Computed values

At the r2SCAN level, Ti$_3$InC$_2$ MAX phase shows a formation enthalpy of -0.89 eV/atom.

According to r2SCAN, intermetallic Ti$_5$Zn$_2$Al (space group I4/mmm) has a formation enthalpy of -0.27 eV/atom.

At the AMSET without the carriers' screening of phonons (r²SCAN's bands fitted to HSE06's, with spin-orbit coupling) level, Cu$_2$CdGeSe$_2$S$_2$ (space group C2) shows a Fröhlich scattering fraction for electrons in the impurity-free crystal at 600 K of 94 %, a best-to-worst-axis S²σ ratio at 600 K from AMSET, at the electron concentration that maximizes the best-axis S²σ of 1.1, a maximum n-type power factor along the best axis at 600 K (AMSET) of 7.6 μW/(cm K²), an electrical conductivity σ calculated with AMSET for 10¹⁹ cm⁻³ electron doping at 600 K of 282 S/cm and an AMSET-calculated mobility at 600 K for an electron concentration of 10¹⁹ cm⁻³ of 176 cm²/(V s).

At the AMSET without the carriers' screening of phonons (r²SCAN's bands fitted to HSE06's, with spin-orbit coupling) level, chalcopyrite CuGaS$_2$ shows a relative contribution of polar optical phonons to hole scattering in the pure crystal at 600 K of 97 %, a ratio of the maximum p-type power factor along the best axis to the worst-axis power factor at the same carrier concentration (AMSET, 600 K) of 1.0, a doping-optimised p-type AMSET power factor along the most favourable axis at 600 K of 23.0 μW/(cm K²), an AMSET-predicted p-type electrical conductivity at a carrier density of 10¹⁹ cm⁻³ and T = 600 K of 20 S/cm and an AMSET carrier mobility at a p-type doping level of 10¹⁹ cm⁻³ and T = 600 K of 12 cm²/(V s).

According to r2SCAN, LiPt8P2 (space group C2/m) has a total magnetic moment per atom of 0.00 μB per atom.

According to HSE06, the calcium iridium oxide Ca$_3$IrO$_6$ (space group R$\bar{3}$) (remark: with a line 84% as strong at 390 cm⁻¹) has a position of the strongest IR peak (HSE06) of 564 1/cm.

At the r2SCAN level, intermetallic DyAuIn (space group P$\bar{6}$2m) shows a formation enthalpy of -0.87 eV/atom.

According to r2SCAN, the lithium lutetium iodide Li$_3$LuI$_6$ (space group C2) has a total magnetic moment per atom of 0.00 μB per atom.

According to AMSET without the carriers' screening of phonons (r²SCAN's bands fitted to HSE06's, with spin-orbit coupling), BaP$_4$Te$_2$ (space group Pnma) has a μ$_e$ (AMSET, 600 K) of 14 cm²/(V s), a (S²σ)_max (n-type, T = 600 K, AMSET) of 3.7 μW/(cm K²), an n-type Seebeck coefficient S (10¹⁹ cm⁻³, 600 K, AMSET) of -331 μV/K, a maximum figure of merit zT under electron doping at 600 K using an assumed lattice thermal conductivity of 0.20, an AMSET-calculated n-type mobility at 600 K along the axis with the second-highest mobility of 15 cm²/(V s) and an inverse electron lifetime due to polar phonons in the impurity-free crystal at 600 K of 158.6 per ps.

According to r²SCAN+rVV10, Sc$_3$SbSe$_2$ (space group C2/c) has a mean atomic volume of 21.8 A^3/atom.

At the r2SCAN level, intermetallic YNb$_2$Al$_4$ (space group I4/mmm) shows a crystal density of 4.90 g/cm^3, a ΔE vs. competing phases of 0 meV per atom, an energy of cohesion of 4.96 eV/atom and a DOS(E$_F$) of 0.44 per eV per atom.

At the DD-r²SCANH with spin-orbit coupling level, the magnesium indium gallium oxide MgInGaO$_4$ (space group R3m) shows a computed E$_{gap}$ of 5.01 eV.